Computed values

γ-Ba4Ta2O9 in P63/m, No. 176, self-trapped electron polaron by DFT-r2SCAN -> polaron self-trapping energy 0.61 eV, level depth from the CBM (E_CBM − E) 1.82 eV, lattice distortion energy 1.21 eV
Ag3TaS4 in P-43m, No. 215, self-trapped hole (STH) by r²SCAN+rVV10 (remark: no self-trapped carrier was found) -> polaron self-trapping energy 0.00 eV
Sr2MgBiSb in Cmc21, No. 36, self-trapped electron polaron by r²SCAN+rVV10 (remark: no self-trapped carrier was found) -> polaron self-trapping energy 0.00 eV
wurtzite indium antimonide, self-trapped hole (STH) by r²SCAN+rVV10 (remark: no self-trapped carrier was found) -> polaron self-trapping energy 0.00 eV
Cu2CdGeTeSe3 in Cm, No. 8, self-trapped hole (STH) by r²SCAN+rVV10 (remark: no self-trapped carrier was found) -> polaron self-trapping energy 0.00 eV
Ba2(BO3)Br in P-3m1, No. 164, self-trapped hole (STH) by DFT-r2SCAN -> polaron self-trapping energy 0.50 eV, energy level above the valence band maximum 1.55 eV, lattice distortion energy 1.05 eV
Cd2SnSiAs4 in I-4, self-trapped electron by r²SCAN+rVV10 (remark: no self-trapped carrier was found) -> polaron self-trapping energy 0.00 eV
K2AuP in Cmcm, No. 63, self-trapped hole (STH) by r²SCAN+rVV10 (remark: no self-trapped carrier was found) -> polaron self-trapping energy 0.00 eV
barium hexafluorostannate in R-3, No. 148, self-trapped electron polaron by DFT-r2SCAN -> polaron self-trapping energy 1.26 eV, level depth from the CBM (E_CBM − E) 3.47 eV, lattice distortion energy 2.21 eV, barrier height for site-to-site hopping 0.70 eV
Ca5Al2P6 in Pbam, No. 55, self-trapped hole (STH) by DFT-r2SCAN (remark: no self-trapped carrier was found) -> polaron self-trapping energy 0.00 eV
BiIn3S4 in Cc, self-trapped hole by r²SCAN+rVV10 -> polaron self-trapping energy 0.17 eV, energy level above the valence band maximum 0.77 eV, lattice distortion energy 0.60 eV
CdAl4As4Se in R3m, No. 160, self-trapped hole (STH) by DFT-r2SCAN (remark: no self-trapped carrier was found) -> polaron self-trapping energy 0.00 eV
AlN in P42/mnm, self-trapped electron by DFT-r2SCAN (remark: no self-trapped carrier was found) -> polaron self-trapping energy 0.00 eV
apatite-type Ba5V3O12F, self-trapped hole (STH) by DFT-r2SCAN -> polaron self-trapping energy 0.62 eV, energy level above the valence band maximum 1.55 eV, lattice distortion energy 0.93 eV
HgP2 in Pna21, No. 33, self-trapped hole (STH) by DFT-r2SCAN (remark: no self-trapped carrier was found) -> polaron self-trapping energy 0.00 eV
Hf3Ni4Bi4 in I-42m, No. 121, self-trapped hole (STH) by DFT-r2SCAN (remark: no self-trapped carrier was found) -> polaron self-trapping energy 0.00 eV